compound; symmetry; system; functional; remark; result
Ba3BrCl5; Amm2; -; r2SCAN; doubtful; directionally averaged hole effective mass (harmonic mean) 2.747 m_e
magnesite (MgCO3); R-3c; +1.5% biaxial strain in the (0001) plane; GLLB-SC; -; directionally averaged hole effective mass (harmonic mean) 3.430 m_e
In3Ca3S3ICl2; Cm; -; LAK; -; directionally averaged hole effective mass (harmonic mean) 0.865 m_e
MnIn2S2Se2; P1; -; PBEsol; -; "directionally averaged hole effective mass (harmonic mean) 0.334 m_e; Hill shear modulus 15.32 GPa; modulus of elasticity (Hill average) 39.36 GPa; largest on-site spin moment 4.098 μB; Hill-averaged Poisson ratio 0.285; polycrystalline longitudinal sound velocity 3.286 km/s"
CdCaOSe; P63mc; -; PBEsol+D3; -; directionally averaged hole effective mass (harmonic mean) 0.337 m_e
Al5P3O3; Pmm2; -; r2SCAN; -; directionally averaged hole effective mass (harmonic mean) 0.420 m_e
Sn2TeS6; P-31m; -; SCAN; -; directionally averaged hole effective mass (harmonic mean) 1.546 m_e
SrBa4Te5; R-3m; -; r2SCAN; -; directionally averaged hole effective mass (harmonic mean) 0.425 m_e
HfK2H6; P-62m; -; TM; -; directionally averaged hole effective mass (harmonic mean) 2.513 m_e
LiK2CsCl4; Cmmm; -; r²SCAN+D3(BJ); doubtful; directionally averaged hole effective mass (harmonic mean) 1.687 m_e
ZnTa2O6; P42/mnm; -; PBEsol; -; "directionally averaged hole effective mass (harmonic mean) 1.891 m_e; Hill shear modulus 84.75 GPa; modulus of elasticity (Hill average) 222.8 GPa; stiffness matrix element C11 251.5 GPa; stiffness matrix element C12 166.2 GPa"
AlSc3GeO8; Cm; -; LDA; -; directionally averaged hole effective mass (harmonic mean) 2.005 m_e
SnMgPb2Te4; R-3m; -; PBEsol; -; "directionally averaged hole effective mass (harmonic mean) 0.120 m_e; Hill shear modulus 24.97 GPa; modulus of elasticity (Hill average) 63.56 GPa; stiffness matrix element C11 77.05 GPa; stiffness matrix element C12 26.60 GPa"
GaIn4P4Sb; Imm2; -; TASK; doubtful; directionally averaged hole effective mass (harmonic mean) 0.205 m_e
InAlGaB2N5; Cm; -; rMGGAC; -; directionally averaged hole effective mass (harmonic mean) 0.986 m_e
VNO; I41md; -; PBEsol; -; directionally averaged hole effective mass (harmonic mean) 0.346 m_e